Computed values

- RaMgSbH in P3m1: DFT-HSE06 mean atomic volume 27 A^3/atom
- In3SbAs2 in I-4m2: MS0 mean atomic volume 31 A^3/atom